First-principles data

r²SCAN gives the InGaNSb (11-20) surface (R3m, rhombohedral) (slab thickness = 3.9 Å) an electron affinity of 3.53 eV.
LDA gives Cd2TiSnO6 (R3) a hole conductivity effective mass (directional harmonic mean) of 1.185 m_e.
LDA predicts that the Cd2PCl (11-20) surface (P3m1, trigonal) (slab thickness = 4.3 Å) has an electron affinity of 4.17 eV.
PBEsol predicts that Hg substituting for Sc in ScAl2N3 (P63mc) (1 in 6) has an a of 3.211 angstrom, a lattice parameter c of 15.76 angstrom, an average of the 4 shortest interatomic distances from the doping site of 2.199 angstrom and a volume change per atom of 0.720 %.